Computed values

r2SCAN-D4//ωB97X-D3(BJ) gives gaseous VCl2⁻ (quintet, anion of: vanadium dichloride) an electronic energy difference (triplet minus quintet) of 0.55 eV.
B2GP-PLYP-D3(BJ)//ωB97X-D3(BJ) predicts that gaseous CoCl2Br (name: bromodichlorocobalt) (remark: the triplet is spin-contaminated, so the true gap may differ much) has an electronic energy difference (triplet minus quintet) of 0.62 eV.
ωB97M-V//ωB97X-D3(BJ) predicts that gaseous MoMe3⁻ (quintet, anion of: trimethylmolybdenum) (remark: the triplet is spin-contaminated, so the true gap may differ much; a ground state's spin is unsure) has an electronic energy difference (triplet minus quintet) of 0.12 eV.
B2GP-PLYP-D3(BJ)//ωB97X-D3(BJ) gives gaseous Fe(C4H6) (name: (butadiene)iron) (remark: the triplet is spin-contaminated, so the true gap may differ much) an electronic energy difference (triplet minus quintet) of 0.29 eV.